PBEsol predicts that Ga2In2As3P (space group C2, monoclinic) has an energy relative to the composition-weighted average of InGaP2 and InGaAs2 in their I-42d forms of 2.992 meV per atom.